{"formula": "SrIn2Bi", "case": "(100) film, about 10 Å thick (on the ordered crystal's own axes), with Tl for the outermost In", "xc": "LDA", "work function [eV]": 3.3}
{"formula": "trigonal Zr4Sb2AsP", "sg": "P-3m1", "case": "(11-20) surface, 7.7 Å slab", "xc": "PBEsol", "work function [eV]": 4.0}